DFT results

Formula	Space group	System	Functional	Result
WMoSi4	Cmmm, No. 65	-1.5% biaxial strain in the (100) plane	LDA	lattice parameter a 4.521 Å; lattice constant b 7.657 Å; lattice parameter c 4.430 Å; ρ_calc 8.493 g cm⁻³; ⟨dNN⟩ 2.540 Å; shortest center-to-vertex distance in the W coordination polyhedron 2.553 Å
HfZrO4	P21/m, No. 11	+0.8% biaxial strain in the (001) plane	PBEsol	lattice parameter a 5.195 Å; lattice constant b 3.599 Å; lattice parameter c 7.093 Å; ρ_calc 8.358 g cm⁻³; ⟨dNN⟩ 2.060 Å; shortest center-to-vertex distance in the Zr coordination polyhedron 2.062 Å